HSE06 hybrid DFT gives Sr incorporated on the Hf sublattice paired with N incorporated on the O sublattice in baddeleyite-type HfO₂ (charge +2, spin 1/2, on the O site with 3 Hf at a mean 2.08 Å, about C1 symmetry, nucleus: Hf with 7 O at 2.02 to 2.24 Å and 1 N at 2.56 Å, 2.56 Å from the atom with the most spin) (remark: the isotropic part lacks core polarization) a ¹⁷⁷Hf principal hyperfine coupling constant (smallest in magnitude) of 12.4 MHz, a ¹⁷⁷Hf A-tensor eigenvalue of intermediate magnitude of 13.1 MHz and a ¹⁷⁷Hf principal hyperfine coupling constant (largest in magnitude) of 15.5 MHz.